Computed values

Sb2Cl3I3 (space group P31m), sheet, 2 layers by PBE+D3(BJ) => calculated smallest valence-to-conduction band gap at the same k-point 1.835 eV
BaSeS (space group Cc), (010) surface, 4.9 Å film by HSE06@PBE => calculated smallest valence-to-conduction band gap at the same k-point 2.806 eV
tetrarooseveltite (AsBiO$_4$), (001) surface, film thickness 11.6 Å by HSE06 => calculated smallest valence-to-conduction band gap at the same k-point 4.093 eV
SSeSn (space group Pm), 2D sheet, 1-layer by PBE+D3 => calculated smallest valence-to-conduction band gap at the same k-point 0.970 eV
gallium aluminum arsenide GaAl$_2$As$_3$ (space group P3m1) by PBE => calculated smallest valence-to-conduction band gap at the same k-point 1.099 eV
ordered Si$_{0.5}$Ge$_{0.25}$Sn$_{0.25}$ (space group R3m), (11$\bar{2}$0) surface, 6.2 Å thick hydrogen-passivated film by PBE => calculated smallest valence-to-conduction band gap at the same k-point 1.420 eV
Lu2YN3 (space group Immm) by HSE06 => calculated smallest valence-to-conduction band gap at the same k-point 1.603 eV
barium zinc arsenide BaZn$_2$As$_2$, (101)-oriented film, with a thickness of about 8 Å, orientation given in the ordered crystal's own axes by PW91 => calculated smallest valence-to-conduction band gap at the same k-point 0.702 eV